DFT results

| Compound | Case | Theory | Remark | Result |
|---|---|---|---|---|
| bare (111)-oriented copper surface | C atom (bonded to 3 H and N; one of 2 alike) of intact adsorbed SiMe3(NMe2), coverage 1.14 per nm² | PBEsol ΔSCF on r2SCAN+rVV10 geometries | its lab check passed, but had no case like this | core-level C 1s binding energy (from the Fermi level, calibrated to one measured line) 285.45 eV |
| O-precovered Ru(0001) (0.25 ML, hcp sites, 2×2) | C atom (bonded to H and 2 C, and to Ru of the surface) of intact adsorbed Pt(MeCp)Me3, coverage 0.99 per nm² | PBEsol ΔSCF on r2SCAN+rVV10 geometries | its lab check passed, but had no case like this; partly dissociated, with a bond stretched by over 18% | core-level C 1s binding energy (from the Fermi level, calibrated to one measured line) 283.49 eV |
| bare monoclinic ZrO2(-111) | C atom (bonded to 3 H and O) of intact adsorbed MeOH, coverage 0.75 per nm² | r2SCAN ΔSCF on r2SCAN+rVV10 geometries | its lab check passed, but had no case like this | core-level C 1s binding energy (from the vacuum level of the adsorbate-free surface, calibrated to one measured line) 291.71 eV |
| MgO(100) (clean surface) | C atom (bonded to O and W, and to O of the surface) of intact adsorbed W(CO)6, coverage 0.71 per nm² | HSE06 ΔSCF on r2SCAN+rVV10 geometries | its lab check passed, but had no case like this; less sure, as electrons probably drifted into a level that the hole pulls down | core-level C 1s binding energy (from the vacuum level of the adsorbate-free surface, calibrated to one measured line) 291.76 eV |